Computed values

| Compound | Space group | Case | Method | Remark | Result |
|---|---|---|---|---|---|
| α-cristobalite SiO2(101) with 4.9 F per nm² | - | etch step (*O)3SiF + HF(g) + HF(g) → (*O)2SiF2 + *OH + HF(g) (HF breaking the Si-O back bond, with a second HF as the proton's relay), 1.63 nm² cell | r²SCAN+rVV10 | - | TS imag. freq. (lower limit) 605 cm^-1 |
| monoclinic IGZO (InGaZnO₄) | P2/m | S atom occupying an O lattice site (S_O), Ga and Zn ordered in rows, charge +3, spin 1/2, on the O site with 3 In and 1 Zn at a mean 2.12 Å, about C1 symmetry, nucleus: Zn with 3 O at 1.85 to 1.99 Å and 1 S at 2.37 Å, 2.37 Å from the atom with the most spin | r²SCAN on HSE06 geometries | this charge is never the stable one; the sign means little, as η is near 1 | quadrupole coupling constant of ⁶⁷Zn 39.8 MHz |
| theta-CuAl2 | I4/mcm | In on Al's site | GGA-PBEsol | not checked against measurements | minimum principal component of the elastic dipole tensor (positive = expansive) 4.4 eV; second-largest principal component of the elastic dipole tensor (positive if the defect expands the lattice) 4.8 eV; largest principal value of the elastic dipole tensor (positive for lattice expansion) 5.6 eV |
| normal Ga-O bond near the interface of a-HfO₂ on a-InGaZnO₄ | - | 1.4 Å into the amorphous InGaZnO4 from interface 1, total charge 0, reaction: among the atoms of Ga-O + HF, a step that breaks Ga-O, In-O, In-O, In-O, In-F, In-O, In-O, Zn-O, Zn-O, O-Hf, O-Hf and Hf-O and forms Ga-F, Ga-O, Ga-O, Ga-O, In-O, In-O, In-O, In-O, Zn-O, O-Hf, Hf-O, Hf-O and Hf-H | HSE06 + transition-state theory with a kT/h prefactor | one path at one site in one model; a more direct path may be much lower; may include a change elsewhere in the stack; not checked against measurements | log10 of the zero-point-energy-corrected forward reaction frequency in Hz (s⁻¹) at 125 °C -3.1; log10 of the zero-point-energy-corrected forward reaction frequency in Hz (s⁻¹) at 400 °C 3.7; zero-point-corrected log10 of the reverse reaction rate in s⁻¹ at 125 °C 11.0; zero-point-corrected log10 of the reverse reaction rate in s⁻¹ at 400 °C 12.0 |
| the aqueous conversion of [Sr(NH3)(OH)(H2O)5]⁺ (pentagonal bipyramidal, singlet) to [Sr(NH3)(OH)(H2O)6]⁺ (dodecahedral, singlet) | - | balanced by liquid water | LC-ωPBE-D3(BJ)/SMD//B3LYP-D4 with no outer waters | not checked against measurements | ΔG° at 25 °C 3.1 kJ mol⁻¹ |
| two-atom system of uncharged C and Zn in free space | - | lowest-energy electronic solution found, vs. two non-interacting atoms | scalar-relativistic MP2 | not checked against measurements | E_int at R = 1.5 Å 1.494 eV; E_int at R = 1.6 Å 0.376 eV; E_int at R = 1.8 Å -0.592 eV |
| amorphous Al₂O₃ surface at a coverage of 7.2 OH per nm² | - | Cl atom (bonded to Ta) of intact adsorbed TaCl5, θ = 0.90 nm⁻² | r²SCAN on r²SCAN+rVV10 geometries | one small patch, and a learned potential made the glass; the surface is metastable, as it has a lower form; a bond of the surface opens | ground-state QTAIM charge of Cl -0.60 e; final-state Bader charge of Cl, including the core-hole charge 0.07 e; Bader electron gain ΔN of the adsorbate in response to core ionization (overestimates the transferred charge) 0.17 |
| the gas-phase dissociative ionization e⁻ + SnCl2(OH)2 → SnCl(OH)2 + Cl⁺ + 2 e⁻ | - | - | B2GP-PLYP-D3(BJ)//ωB97X-D3(BJ) | not checked against measurements | 0 K thermochemical threshold energy 16.49 eV |
| SiFCH₃* decomposition to CH₃* + SiF* on an Si-terminated MnP-type RhSi(011) slab with axes labelled so that b < a < c | - | - | rev-vdW-DF2 | - | carbon-silicon distance in the activated complex (bond being broken) 2.20 Å; ν‡ (magnitude of the imaginary frequency, fixed slab) 217 cm^-1; Bader charge on the adsorbate in the transition state (net) 0.21 e; ZPE difference between transition state and initial state -0.05 eV |
| gaseous B(SiH3)Cl2 | - | name: dichloro(silyl)borane | binary-encounter-Bethe (BEB) theory on Hartree-Fock orbitals with an ωB97M-V threshold | not checked against measurements | Maxwellian electron-impact ionization rate coefficient at Te = 2 eV 1.9e-16 m³/s; Maxwellian electron-impact ionization rate coefficient at Te = 3 eV 1.9e-15 m³/s; Maxwellian electron-impact ionization rate coefficient at Te = 5 eV 1.5e-14 m³/s; Maxwellian electron-impact ionization rate coefficient at Te = 10 eV 8.2e-14 m³/s |
| P at the coincidence interface of Ir(111) with β-Si3N4(0001) | - | one solute atom per 1.60 nm², matched at 25:3 surface cells, rotated by 30°, Si3N4 strained by 3.2% and 3.2% | r²SCAN | this method missed its lab check; an idealized interface, with no sites tried inside the Si3N4; includes a transfer of charge that parted faces wouldn't have | Rice-Wang embrittlement energy per solute atom, signed negative for embrittlers and positive for cohesion enhancers, solute ending up on the Si₃N₄ fracture surface 1.06 eV; shift in the work of separation per unit interface area due to segregation, for cleavage leaving the solute on Si₃N₄ 0.11 J/m² |
| amorphous indium gallium zinc oxide with an atomic ratio of In:Ga:Zn = 1:1:2 | - | Zn atom (bonded to 4 O; 3.13 Å from the defect) at an O vacancy (charge +2; the missing O was bonded to 1 In, 1 Ga and 2 Zn; nearest metals Zn at 1.7 Å, In at 2.3 Å, Ga at 2.5 Å, Zn at 3.1 Å and Zn at 3.3 Å) | r²SCAN | not checked against measurements; a learned potential made the glass; includes a lasting rearrangement of the glass; without the cell's charged background, about 0.2 eV higher per unit of positive charge; with the core hole its sign may differ | initial-state Zn 1s core-level shift (CLS) from the mean Zn binding energy in the defect-free film 0.45 eV; initial-state chemical shift of the Zn 1s XPS binding energy from the same atom's defect-free value 0.26 eV |
| polar orthorhombic zirconium dioxide | - | Ag atom occupying a Zr lattice site (Ag_Zr), optimal growth conditions for doping, Ag at 0 eV and Zr at -8.99 eV on a chemical-potential scale where the pure elements are 0 | r²SCAN with HSE06 band edges | not checked against measurements | E_f(q = +1, EF = E_VBM) 3.07 eV; E_f(q = 0, EF = E_VBM) 3.85 eV; E_f(q = -1, EF = E_VBM) 5.16 eV; E_f(q = -2, EF = E_VBM) 7.17 eV; E_f(q = -3, EF = E_VBM) 10.08 eV; E_form (EF at midgap) 1.67 eV |
| β-Si₃N₄(0001) covered with NH₂ (6.0 nm⁻²) and NH (6.0 nm⁻²) | - | band of the rock of NH2 bonded to Si (2 modes per cell) at the reacting site before the step N-H* + SiMe3Cl → N-SiMe2Cl* + CH4, A_cell = 1.5 nm² | r²SCAN+rVV10 | not checked against measurements; less sure, as it couples to atoms that were held | IR band intensity per simulation cell (electric field along the surface normal) 5.4 km/mol |
| SiH₃/CoSi₂(110) with mixed Co/Si termination | - | - | rev-vdW-DF2 | - | shortest Si_ads–Si_surf distance 2.34 Å; smallest bond length between Si of the adsorbate and Co of the surface 2.35 Å; smallest bond length between H of the adsorbate and Co of the surface 1.61 Å; maximum Si-H bond length within the adsorbate 1.67 Å |
| Sn in place of one Rh atom 1.8 Å below the Rh(100) surface | - | - | BEEF-vdW on rescaled rev-vdW-DF2 geometries | the same calculation in rev-vdW-DF2 missed its lab check on pure metals | energy change on replacing one rhodium atom with tin (source: solid α-tin, sink: solid rhodium) -0.72 eV; E_seg (vs. equivalent site 3.7 Å deep, negative when this site is preferred) -0.16 eV |